{"compound": "Co₂NiSi₆", "space_group": "I4/mmm, No. 139", "method": "DFT-PBEsol", "total density of states (TDOS) at E_F [states/eV per atom]": 0.234}
{"compound": "CdIn", "space_group": "Cmmm", "system": "(010) surface, 18.9 Å film", "method": "revPBE", "remark": "doubtful", "total density of states (TDOS) at E_F [states/eV per atom]": 0.429}